Crystal  Symmetry  System  Theory  Result
SiGe  P63mc, #186  biaxially strained by -4.5% in the (11-20) plane  Tersoff (force field)  V/N 19.9 Å³ per atom
Y2C2IBr  -  sheet, +3% in-plane uniaxial strain perpendicular to the shortest lattice vector, other dimensions fixed  PBE  E(ε) − E(0) 3.468 meV per atom; σ2D (uniaxial, tensile positive) 1.852 N/m